With HSE06, we obtain for a Tc substitutional on Ga in InGaZnO$_4$ (space group No. 10) (Ga and Zn ordered in rows, charge 0, spin 2, about Cs symmetry, nucleus: Tc with 5 O at 2.00 to 2.20 Å, part of the defect and with the most spin) a net spin on the atom (in its Voronoi cell) of 3.223 electrons, a net s spin on the atom (in its PAW sphere) of 0.019 electrons, a net p spin on the atom (in its PAW sphere) of 0.026 electrons, a net d spin on the atom (in its PAW sphere) of 2.887 electrons and a net f spin on the atom (in its PAW sphere) of 0.002 electrons.
With PBEsol, we obtain for Sn diffusion along the coincidence interface of Cu(111) with bcc Ta(110) (14:10 coincidence cell, rotation angle 10.2°, Ta strained by 3.1% and -2.7%) (remark: the same calculation in r2SCAN missed its lab check; an idealized interface; may depend on the cell's width) an activation energy including any defect formation (along [-101]) of 1.71 eV, an activation energy including any defect formation (along [1-21]) of 1.71 eV, an activation energy in the easiest direction minus the bulk's of -0.07 eV and an activation energy in the easiest direction minus the bulk's, plus the segregation energy of -0.49 eV.
Calculations on Ru (space group Fm-3m) (in tension along [210], other stresses relaxed) with PBEsol (remark: not checked against measurements; in r2SCAN an instability sets in before the peak) yield an engineering tensile strain at the peak stress of 16 %.
Calculations on a Sr substitutional on Zr in monoclinic ZrO$_2$ (space group No. 14) (charge -1, spin 1/2, about C1 symmetry, nucleus: O with 2 Zr at 2.04 to 2.11 Å, 1 O at 2.09 Å and 1 Sr at 2.38 Å, with the most spin) with r²SCAN on HSE06 geometries (remark: this charge is never the stable one; in a test radical the isotropic part was over 25% off the all-electron value) yield an isotropic ¹⁷O hyperfine coupling a of -82.3 MHz and an axial ¹⁷O hyperfine coupling b (A∥ = a + 2b) of -86.0 MHz.
With ωB97X-D3(BJ), we obtain for the bimolecular gas-phase insertion step SiF$_2$ + MoOCl$_3$ → MoO(SiClF$_2$)Cl$_2$ a transition-state entropy at 298 K and 1 bar (relative to the separated reactants, doublet path, step 2 of 2) of -185.2 J/(mol K) and a zero-point contribution to the transition-state enthalpy (relative to the separated reactants, doublet path, step 2 of 2) of 7.2 kJ/mol.
With ωB97M-V/SMD//B3LYP-D4, we obtain for W–O bond cleavage in WO$_2$(OH)-OWO$_2$OH (a cluster model of WO$_3$) by aqueous NH$_2$OH attacking through its O atom (1 M etchant, 3 extra explicit solvent waters, competing path to the lowest found, bond from metal to incoming group forms first) (remark: this method missed its lab check; the metal has fewer neighbors than in many solids, so may react far more easily than its film; the metal may hold too few waters; ωB97M-V's barriers on metals are below measured ones; forms with a further bridge, which can be much lower, were left out) a Gibbs energy barrier at 25 °C (largest rise from the reactants or any minimum reached first) of 47.5 kJ/mol.
With optB88-vdW//rev-vdW-DF2, we obtain for H2O adsorbed on Ir(211) precovered with 1.6 (MeCp) per nm² (1.82 nm² cell) (remark: the same calculation in rev-vdW-DF2 missed its lab check on clean surfaces; the clean surface's cell may differ in width) a change in adsorption energy from the clean surface (positive if weaker) of 0.08 eV.
Calculations on an O atom (bonded to 2 In and 2 Zn; 2.79 Å from the defect) at an O vacancy holding one H (charge -1; as H on metal; the missing O was bonded to 2 In, 1 Ga and 1 Zn; nearest metals In at 2.0 Å, In at 2.2 Å, Zn at 2.5 Å, Ga at 3.0 Å and Zn at 3.1 Å) in amorphous oxide with a metal composition of In:Ga:Zn = 2:1:3 with r2SCAN (remark: not checked against measurements; a learned potential made the glass; metals trap two of the electrons, and in HSE06 such forms are almost never as stable as charge +1; without the cell's charged background, about 0.2 eV higher per unit of positive charge; with the core hole its sign may differ) yield an initial-state O 1s binding-energy shift (relative to its element's mean in the defect-free film) of 0.14 eV and an initial-state O 1s binding-energy shift (relative to the same atom without the defect) of -0.01 eV.
With r²SCAN+rVV10, we obtain for an N atom (bonded to 2 C and Hf, and to Ga of the surface; N-C 1.47 to 1.48 Å, N-Hf 2.52 Å, N-surface Ga 1.94 Å; one of 2 alike) of intact adsorbed Hf(NMe2)4 on clean (010) surface of β-Ga$_2$O$_3$ (adsorbed at an areal density of 0.73/nm²) (remark: the surface is metastable, as it has a lower form; partly dissociated, with a bond stretched by over 18%; a bond of the surface opens) a height above the adsorbate-free surface's top heavy atom of 1.9 Å.
Calculations on the aqueous cleavage of the Si-Si bond of SiHF2-SiH3 (a cluster model of silicon) by NH2O⁻ (3 further explicit waters, etchant at 1 mol/L, associative path) with B3LYP-D4/C-PCM (remark: this method missed its lab check) yield a Gibbs energy rise at 25 °C (between the two points that set ωB97M-V's barrier) of 54.7 kJ/mol.
With optB88-vdW//rev-vdW-DF2, we obtain for HN(CH$_3$)$_2$* → N(CH$_3$)$_2$* + H* on Co/Si-terminated CoSi$_2$(110) (remark: not checked against measurements) a reaction energy (each species adsorbed separately) of -0.19 eV.
With r²SCAN+rVV10, we obtain for Ru(EtCp)2 adsorbed on bare Al(111) (coverage 0.91 per nm², intact) (remark: some Bader basins are ill defined) a net Bader charge on the adsorbate of -0.09 e.
With HSE06 on r²SCAN geometries, we obtain for a Zn atom (bonded to 4 O at 1.93 to 2.02 Å) in gallium zinc oxide (amorphous, 1 Ga per 5 Zn) (undefected host, quenched structure no. 7) (remark: such values missed their lab check; a learned potential made the glass; the sign means little, as η is near 1) a quadrupole coupling C_Q of ⁶⁷Zn of -17.6 MHz.
Calculations on a Be substitutional on Si paired with a B substitutional on C in 4H-SiC (space group No. 186) (4H polytype, charge 0, spin 1/2, on the hexagonal site of Si and the quasi-cubic site of C, about Cs symmetry, nucleus: Si with 3 C at 1.87 to 1.90 Å and 1 B at 1.96 Å, 1.96 Å from the atom with the most spin, mean of 2 alike) with HSE06 (remark: this charge is never the stable one; probably depends on the cell's size; the isotropic part lacks core polarization) yield an isotropic ²⁹Si hyperfine coupling a of 3.95 MHz and an axial ²⁹Si hyperfine coupling b (A∥ = a + 2b) of -7.22 MHz.
With PBEsol on r²SCAN geometries, we obtain for interstitial O (2.4 Å into the electrode from the electrode's outer plane; nearest its centre are O at 0.0 Å, Ti at 2.1 Å and Ti at 2.2 Å) in a stack of TiN(001)/monoclinic HfO$_2$(010)/TiN(001) capacitor with excess oxygen (7.5 atoms/nm²) (remark: atoms' shifts narrowly missed their lab check; one small model of the interface; includes a wider rearrangement of the stack) an initial-state Ti 2p binding-energy shift caused by the defect (one atom 2.1 Å from the defect's centre) of 0.18 eV, an initial-state Ti 2p binding-energy shift caused by the defect (one atom 2.2 Å from the defect's centre, the lower in value of 2 sorts there) of -0.08 eV, an initial-state Ti 2p binding-energy shift caused by the defect (mean over 3 atoms 2.2 Å from the defect's centre, the higher in value of 2 sorts there) of 0.12 eV, an initial-state N 1s binding-energy shift caused by the defect (one atom 2.8 Å from the defect's centre) of -0.18 eV, an initial-state Ti 2p binding-energy shift caused by the defect (one atom 2.8 Å from the defect's centre) of -0.39 eV and an initial-state N 1s binding-energy shift caused by the defect (one atom 2.9 Å from the defect's centre, the lower in value of 2 sorts there) of -0.12 eV.
Calculations on Rh in an interstitial position in GaN (charge 0, spin 1/2, about C1 symmetry, nucleus: Ga with 4 N at 1.91 to 2.04 Å and 1 Rh at 2.50 Å, 2.5 Å from the atom with the most spin) with HSE06 yield a quadrupole coupling eQVzz/h of ⁶⁹Ga of -20.0 MHz, a field-gradient asymmetry η of 0.80, a net spin on the atom (in its Voronoi cell) of 0.003 electrons, a net s spin on the atom (in its PAW sphere) of -0.002 electrons, a net p spin on the atom (in its PAW sphere) of -0.001 electrons and a net d spin on the atom (in its PAW sphere) of 0.004 electrons.